DFT results

Calculations on orthorhombic NaSr3SiS3 (space group Pban) (gap: HSE06, wavelength: 589, thickness: 500) with r²SCAN with independent particles and HSE06's gap, where absorption reaches 1 per μm (remark: by direct transitions alone, 0.25 eV above the indirect gap) yield an E(α = 1 μm⁻¹) of 1.77 eV.
Calculations on Al2Si2B2O5N2(PO4)(OH) (space group P1) (gap: HSE06, wavelength: 589, thickness: 500) with r²SCAN with independent particles and HSE06's gap, where absorption reaches 1 per μm (remark: by direct transitions alone, 1.15 eV above the indirect gap) yield an E(α = 1 μm⁻¹) of 6.00 eV.
Calculations on hexagonal potassium niobium oxide (KNbO2) (space group P63/mmc) (gap: HSE06, wavelength: 589, thickness: 500) with r²SCAN with independent particles and HSE06's gap, where absorption reaches 1 per μm (remark: by direct transitions alone, 0.43 eV above the indirect gap) yield an E(α = 1 μm⁻¹) of 2.27 eV.
Calculations on tetragonal sodium silver manganese chloride (Na4Ag2MnCl8) (space group I4/mmm) (gap: HSE06, wavelength: 589, thickness: 500) with r²SCAN+rVV10 with independent particles and HSE06's gap, where absorption reaches 1 per μm (remark: 1.35 eV above the gap) yield an E(α = 1 μm⁻¹) of 4.69 eV.
With r²SCAN with independent particles and HSE06's gap, where absorption reaches 1 per μm, we obtain for hexagonal sodium calcium gadolinium fluoride (NaCa6GdF16) (space group P-6m2) (gap: HSE06, wavelength: 589, thickness: 500) (remark: 0.33 eV above the gap) an E(α = 1 μm⁻¹) of 8.58 eV.
With r²SCAN with independent particles and r²SCANh's gap, where absorption reaches 1 per μm, we obtain for triclinic Sr24MnNbW6N32 (space group P1) (gap: own, wavelength: 589, thickness: 500) (remark: 0.52 eV above the gap) an E(α = 1 μm⁻¹) of 2.16 eV.
With r²SCAN with independent particles and HSE06's gap, where absorption reaches 1 per μm, we obtain for Dy3InSe6 (space group Pnnm) (gap: HSE06, wavelength: 589, thickness: 500) (remark: 0.43 eV above the gap) an E(α = 1 μm⁻¹) of 1.81 eV.
Calculations on Cd(OH)Cl (space group P63mc) (gap: G0W0, wavelength: 589, thickness: 500) with r²SCAN+rVV10 with independent particles and G0W0's gap, where absorption reaches 1 per μm (remark: 0.46 eV above the gap) yield an E(α = 1 μm⁻¹) of 5.39 eV.